Calculated properties

crystal	symmetry	method	crystallographic density D$_{x}$ [g/cm3]	energy relative to the most stable decomposition products [meV atom⁻¹]	cohesive energy [eV atom⁻¹]	density of states at the Fermi energy [per eV per atom]
ScNb2C2N	I4/mmm	DFT (r2SCAN)	6.60	31	7.28	0.26